Compound  Symmetry  Case  Theory  Remark  Result
TaRuO4 (tantalum ruthenium oxide)  Pmmm  -  PBEsol  -  electronic density of states near the Fermi level (within about 0.4 eV) 0.587 states/eV per atom
ZrSnS3Te  P3m1  Al substituting for Sn (next to 6 S), 1 in 6  LDA  -  electronic density of states near the Fermi level (within about 0.4 eV) 0.258 states/eV per atom
Fe-Ni compound FeNi4  C2/m  -  r2SCAN  -  electronic density of states near the Fermi level (within about 0.4 eV) 0.948 states/eV per atom; spin polarisation of the electronic states near the Fermi level -69.90 %; max. atomic spin moment m_s 3.134 Bohr magnetons
Si4Ge3C  P-43m  Mg substitutional on Si (Mg_Si), site fraction 1/16  GFN1-xTB (tight binding)  -  electronic density of states near the Fermi level (within about 0.4 eV) 0.298 states/eV per atom
Ge3Si3C2  P3m1  Ga substitutional on Si (Ga_Si) (site 2 of 3), site fraction 1/12  r²SCAN+D3(BJ)  -  electronic density of states near the Fermi level (within about 0.4 eV) 0.169 states/eV per atom
HfZrTiN3 (hafnium zirconium titanium nitride)  P3m1  W substitutional on Ti (W_Ti), site fraction 1/4  PBE  -  electronic density of states near the Fermi level (within about 0.4 eV) 0.354 states/eV per atom
ZrTiSi4 (zirconium titanium silicide)  F222  Hf substitutional on Zr (Hf_Zr), 16.7% Hf doping  optB88-vdW  -  electronic density of states near the Fermi level (within about 0.4 eV) 0.360 states/eV per atom
Nb2W2CN3  Pm  Mo substitutional on W (Mo_W) (next to 2 C and 4 N), site fraction 1/6  PBEsol  -  electronic density of states near the Fermi level (within about 0.4 eV) 0.224 states/eV per atom
HfZrTaN3 (hafnium zirconium tantalum nitride)  C2  -  PBEsol  -  electronic density of states near the Fermi level (within about 0.4 eV) 0.333 states/eV per atom
Ru-Ni compound Ru3Ni  P-6m2  Mn substitutional on Ni (Mn_Ni), (0001)-oriented, in-plane biaxial strain of +1%, 1 of 9 sites doped  r2SCAN  -  electronic density of states near the Fermi level (within about 0.4 eV) 0.966 states/eV per atom; spin polarisation of the electronic states near the Fermi level -10.10 %; total spin moment m_s of the cell 6.094 Bohr magnetons; max. atomic spin moment m_s 3.539 Bohr magnetons
MgSnN2 (magnesium tin nitride)  P-6m2  -  revPBE  doubtful  electronic density of states near the Fermi level (within about 0.4 eV) 0.059 states/eV per atom
WMo3N4 (tungsten molybdenum nitride)  P-3m1  vanadium substitutional on W, site fraction 1/4  PBEsol  -  electronic density of states near the Fermi level (within about 0.4 eV) 0.420 states/eV per atom
SiSn  P3m1  Al substitutional on Si (Al_Si) (site 2 of 4), 6.25% Al doping  LDA  doubtful  electronic density of states near the Fermi level (within about 0.4 eV) 0.127 states/eV per atom
WIr3O8  P2/m  -  PBEsol  -  electronic density of states near the Fermi level (within about 0.4 eV) 0.509 states/eV per atom
PtPdSi2  Pmn21  neutral Si vacancy (site 2 of 2), under +1.6% of biaxial strain in the (001) plane (on the ordered crystal's own axes), 32-atom cell  LDA  -  electronic density of states near the Fermi level (within about 0.4 eV) 0.240 states/eV per atom
PtSeTe  P3m1  neutral Te monovacancy (V_Te), 27 atoms/cell  vdW-DF-cx  -  electronic density of states near the Fermi level (within about 0.4 eV) 0.372 states/eV per atom
Mg3FeB8 (magnesium iron boride)  Cmmm  neutral Mg monovacancy (V_Mg) (site 2 of 2), 24 atoms/cell  MS2  -  electronic density of states near the Fermi level (within about 0.4 eV) 0.276 states/eV per atom; spin polarisation of the electronic states near the Fermi level 5.71 %; total spin moment m_s of the cell 1.857 Bohr magnetons; max. atomic spin moment m_s 1.146 Bohr magnetons
DyLaRu6B4 (dysprosium lanthanum ruthenium boride)  P6/mmm  -  PBE  -  electronic density of states near the Fermi level (within about 0.4 eV) 1.412 states/eV per atom; spin polarisation of the electronic states near the Fermi level -45.02 %; max. atomic spin moment m_s 4.713 Bohr magnetons
NbWGeSi3  Pm  Sb substituting for Si (next to 4 Ge, 3 Nb, 1 Si and 2 W), 1 in 12  r2SCAN  -  electronic density of states near the Fermi level (within about 0.4 eV) 0.253 states/eV per atom
CoSi2 (cobalt silicide)  I4/mmm  with +1% equibiaxial strain applied parallel to (001)  PBE  -  electronic density of states near the Fermi level (within about 0.4 eV) 0.357 states/eV per atom
Pt2ZnCoO4 (platinum zinc cobalt oxide)  P2/m  N substitutional on O (N_O) (next to 1 Co, 1 Pt and 2 Zn), site fraction 1/16  WC  doubtful  electronic density of states near the Fermi level (within about 0.4 eV) 0.499 states/eV per atom
LiNiP2O7  C2  neutral P vacancy, 33-atom cell  PBEsol  -  electronic density of states near the Fermi level (within about 0.4 eV) 0.226 states/eV per atom; spin polarisation of the electronic states near the Fermi level -7.43 %; total spin moment m_s of the cell 3.133 Bohr magnetons; max. atomic spin moment m_s 1.084 Bohr magnetons
Pt3S2Se4  C2/m  Sb substitutional on S (Sb_S), site fraction 1/6  PBE+D3(BJ)  doubtful: the average over energy may be far from the value at the Fermi level itself, and can even change the other way  electronic density of states near the Fermi level (within about 0.4 eV) 0.224 states/eV per atom
Sn4SiGe3  P3m1  (0001) biaxial strain ε_∥ = +3%, ordered-cell indexing  PBEsol  -  electronic density of states near the Fermi level (within about 0.4 eV) 0.147 states/eV per atom